DFT results

r2SCAN gives CrPt4 (#87) an elastic stiffness c13 of 193.9 GPa, an elastic stiffness c33 of 302.4 GPa, an elastic stiffness c44 of 80.43 GPa, a largest atomic spin magnetic moment of 3.221 μ_B, a Hill-averaged Poisson ratio of 0.362 and an isotropic aggregate VP of 4.216 km s⁻¹.
PBEsol gives Co3AuSn2 (#164) an elastic stiffness c13 of 101.7 GPa, an elastic stiffness c33 of 273.4 GPa, an elastic stiffness c44 of 46.48 GPa, a largest atomic spin magnetic moment of 0.825 μ_B, a Hill-averaged Poisson ratio of 0.351 and an isotropic aggregate VP of 4.481 km s⁻¹.
PBEsol gives Be3Zn4Te7 (#160) an elastic stiffness c13 of 29.56 GPa, an elastic stiffness c33 of 109.5 GPa, an elastic stiffness c44 of 25.43 GPa and a Hill-averaged Poisson ratio of 0.273.
r2SCAN predicts that MgYLuNi9 (#160) has an elastic stiffness c13 of 92.70 GPa, an elastic stiffness c33 of 274.8 GPa, an elastic stiffness c44 of 66.61 GPa, a largest atomic spin magnetic moment of 0.402 μ_B, a mixing energy relative to MgY2Ni9 and MgLu2Ni9 in the R3m structure of -7.003 meV atom⁻¹ and a Hill-averaged Poisson ratio of 0.301.
PBEsol gives RbK2TeH (#123) an elastic stiffness c13 of 5.09 GPa, an elastic stiffness c33 of 36.71 GPa, an elastic stiffness c44 of 9.10 GPa and a Hill-averaged Poisson ratio of 0.205.
PBEsol predicts that GaAl4P2As3 (R3m) has an elastic stiffness c13 of 40.18 GPa, an elastic stiffness c33 of 152.0 GPa, an elastic stiffness c44 of 37.45 GPa, a Hill-averaged Poisson ratio of 0.267, a Vickers hardness (empirical model) of 6.456 GPa and an isotropic aggregate VP of 6.172 km s⁻¹.
PBEsol gives SrPb2Te3 (#164) an elastic stiffness c13 of 32.91 GPa, an elastic stiffness c33 of 60.63 GPa, an elastic stiffness c44 of 38.31 GPa, a Hill-averaged Poisson ratio of 0.262, an isotropic aggregate VP of 3.201 km s⁻¹ and a transverse acoustic velocity vT in polycrystalline form of 1.818 km s⁻¹.
PBEsol predicts that Y3Fe2B2N3 (I4/mmm) has an elastic stiffness c13 of 97.85 GPa, an elastic stiffness c33 of 409.9 GPa, an elastic stiffness c44 of 114.0 GPa, a largest atomic spin magnetic moment of 1.381 μ_B, a Hill-averaged Poisson ratio of 0.255 and an isotropic aggregate VP of 7.528 km s⁻¹.